{"formula": "reaction Ru(cymene)(chd)* → Ru(cyclo[CH2CHCHCHCHCH])(cymene)* + H* on Ru(0001) precovered with 5.0 H per nm²", "case": "1.59 nm² cell, chd: 1,3-cyclohexadiene, cymene: p-cymene", "xc": "optB88-vdW//rev-vdW-DF2", "remark": "the same calculation in rev-vdW-DF2 missed its lab check on clean surfaces' barriers; the search may have missed a lower arrangement of the layer; any barrier to entering the layer is left out", "apparent activation barrier, referenced to the gas-phase reactant [eV]": -0.91}
{"formula": "dissociation of adsorbed MoF6 into adsorbed MoF5 and F on NH-precovered Mo(110) (5.3 NH per nm²)", "case": "1.12 nm² cell", "xc": "r2SCAN+rVV10//rev-vdW-DF2", "remark": "the same calculation in rev-vdW-DF2 missed its lab check on clean surfaces' barriers; the layer rearranges into a higher form than its reference, and a lower one may exist; any barrier to entering the layer is left out; DFT didn't follow the whole path; the saddle is mainly another motion than the bond's breaking", "apparent activation barrier, referenced to the gas-phase reactant [eV]": -3.33}